slab of Si(100)-(2×1) with each dimer atom capped by one H and 0.8 caps per nm² subsequently exchanged for Br, recoil ejection of Br from the surface, 4.922 eV Br recoil perpendicular to and away from the surface, outermost site, 1 Br–Si surface bond, cell area 1.18 nm², 0 K, one run by r²SCAN molecular dynamics → Br rise (t = 16.19 fs) 0.54 Å, Br rise (t = 33.79 fs) 1.05 Å, Br rise (t = 53.59 fs) 1.54 Å, Br rise (t = 77.79 fs) 2.01 Å, Br rise (t = 110.79 fs) 2.52 Å